DFT results

[r2SCAN+rVV10] monoclinic Cs2KNbBr6 [C2/m]: me* = 4.10 m0
[r2SCAN] orthorhombic Sr3(BH4)3(BO3) [Cmc2_1]: me* = 0.84 m0
[r2SCAN] MgCdSi2As4 [I-4]: me* = 0.32 m0
[r2SCAN] NaZnPOS3 [P1]: me* = 0.97 m0
[r2SCAN+rVV10] trigonal ordered K1.5Na0.5MgCl4 [P-3m1]: me* = 0.45 m0
[r2SCAN+U] Na2SrUBr8 [P2/m]: me* = 14.00 m0
[r2SCAN+U] Cs5CdNi4F15 [P63/mmc]: me* = 20.00 m0
[r2SCAN] tetragonal K2SrOsO6 [I4/m]: me* = 1.00 m0
[r2SCAN+rVV10] triclinic C12H10BrNO [P-1]: me* = 5.00 m0
[r2SCAN+rVV10] triclinic C24H31KN4O16 [P-1]: me* = 26.00 m0
[r2SCAN+rVV10] cubic Rb3TaTe4 [I-43m]: me* = 0.93 m0
[r2SCAN+rVV10] trigonal CsRbNaSb [P-3m1]: me* = 0.19 m0
[r2SCAN+U] monoclinic YCr4Cm3O12 [Pm]: me* = 1.30 m0
[r2SCAN+rVV10] Sr2OBrCl [C2/m]: me* = 0.69 m0
[r2SCAN] cubic K2Pt [Fm-3m]: me* = 0.52 m0
[r2SCAN+rVV10] monoclinic CsAgBiBr6 [C2]: me* = 15.00 m0